First-principles data

| formula | system | functional | remark | result |
|---|---|---|---|---|
| Y-doped ferroelectric ZrO2 (Pca21, 12.5% cation substitution, 3.12% of O sites vacant for charge compensation) with dopants filling adjacent (001) cation planes one after another | zero external stress, Zr28Y4O62 periodic cell, one domain, index 1 for the long axis and 3 for the polar axis, pointing along P relative to fluorite | hybrid DFT (HSE06) | not checked against measurements; the polar phase is strongly distorted | piezoelectric coefficient e31 0.24 C/m²; piezoelectric coefficient e32 -0.92 C/m²; piezoelectric coefficient e15 0.06 C/m²; piezoelectric coefficient e24 0.88 C/m² |
| wurtzite-type GaN with boron substituted on 8.33% of the cation sites | (0001) film, -3% biaxial strain, one Ga44B4N48 SQS, single-domain | DFT (r2SCAN) | not checked against measurements | piezoelectric coefficient e31 -0.69 C/m²; piezoelectric coefficient e15 -0.43 C/m²; clamped-film piezoelectric coefficient e31,f -0.67 C/m² |
| charge-compensated La/Ti co-doped polar orthorhombic HfO2 (Pca2_1) with La on 12.5% and Ti on 6.25% of cation sites and vacancies on 3.12% of O sites | fully relaxed (zero stress), one Hf26La4Ti2O62 SQS realization, single ferroelectric domain, Voigt axes 1 ∥ long lattice vector and 3 ∥ P counted from fluorite | DFT (r2SCAN) | not checked against measurements; the polar phase is strongly distorted | piezoelectric coefficient e31 -1.18 C/m²; piezoelectric coefficient e32 -0.59 C/m²; piezoelectric coefficient e15 -0.32 C/m²; piezoelectric coefficient e24 0.43 C/m² |
| Hf0.5Zr0.5O2 (polar orthorhombic Pca2₁) doped with Tb on 12.5% of the cation sublattice and charge-balanced by vacancies on 3.12% of O sites | fully relaxed (zero stress), one Hf14Zr14Tb4O62 SQS realization, single ferroelectric domain, Voigt axes 1 ∥ long lattice vector and 3 ∥ P counted from fluorite | DFT (PBEsol) | not checked against measurements | piezoelectric coefficient e31 0.09 C/m²; piezoelectric coefficient e32 -1.04 C/m²; piezoelectric coefficient e15 0.24 C/m²; piezoelectric coefficient e24 0.77 C/m² |
| charge-compensated Ga/Sc co-doped polar orthorhombic ZrO2 (Pca2_1) with Ga on 6.25% and Sc on 6.25% of cation sites and vacancies on 3.12% of O sites | fully relaxed (zero stress), one Zr28Ga2Sc2O62 SQS realization, single ferroelectric domain, Voigt axes 1 ∥ long lattice vector and 3 ∥ P counted from fluorite | r2SCAN+rVV10 | not checked against measurements; the polar phase is strongly distorted | piezoelectric coefficient e31 -1.52 C/m²; piezoelectric coefficient e32 -2.75 C/m²; piezoelectric coefficient e15 -0.13 C/m²; piezoelectric coefficient e24 0.96 C/m² |
| wurtzite GaN co-doped with Li (12.5% of cation sites) and Ta (12.5% of cation sites) | no applied stress, one SQS realization with cell contents Ga36Li6Ta6N48, uniformly poled (one domain) | DFT (r2SCAN) | not checked against measurements | piezoelectric coefficient e31 -0.50 C/m²; piezoelectric coefficient e15 -0.18 C/m²; clamped-film piezoelectric coefficient e31,f -0.33 C/m² |
| wurtzite-type AlN with scandium substituted on 41.7% of the cation sites | (0001) film, 0% biaxial strain, one Al28Sc20N48 SQS, single-domain | DFT (PBEsol) | not checked against measurements | piezoelectric coefficient e31 -0.83 C/m²; piezoelectric coefficient e15 -0.20 C/m²; clamped-film piezoelectric coefficient e31,f -3.91 C/m² |
| 12.5% Si-substituted polar orthorhombic ZrO2 (Pca21) with layer-by-layer dopant filling of adjacent cation planes normal to a | zero external stress, Zr28Si4O64 periodic cell, one domain, index 1 for the long axis and 3 for the polar axis, pointing along P relative to fluorite | DFT (r2SCAN) | not checked against measurements | piezoelectric coefficient e31 -0.97 C/m²; piezoelectric coefficient e32 -1.53 C/m²; piezoelectric coefficient e15 -0.09 C/m²; piezoelectric coefficient e24 0.95 C/m² |
| Sn-doped wurtzite Zn0.67Mg0.33O with Sn on 2.08% of cation sites and charge-compensating vacancies on 2.08% of cation sites | no applied stress, one SQS realization with cell contents Zn30Mg16SnO48, uniformly poled (one domain) | DFT (r2SCAN) | not checked against measurements; linear only in small strains | piezoelectric coefficient e31 -0.54 C/m²; piezoelectric coefficient e15 -0.41 C/m²; clamped-film piezoelectric coefficient e31,f -1.89 C/m² |